Computed values

Q: What does AMSET without the carriers' screening of phonons (r²SCAN's bands fitted to HSE06's, with spin-orbit coupling) give for Te$_{8}$S (C2) (temperature: 900, bands: hse06, carriers: electrons, doping: 19)?
A: The fraction of electron scattering due to polar phonons in the pure crystal at 900 K is 72 %, the inverse electron lifetime due to polar phonons in the impurity-free crystal at 900 K is 84.2 per ps and the Seebeck coefficient calculated with AMSET at 900 K and an electron concentration of 10¹⁹ cm⁻³ is -464 uV/K.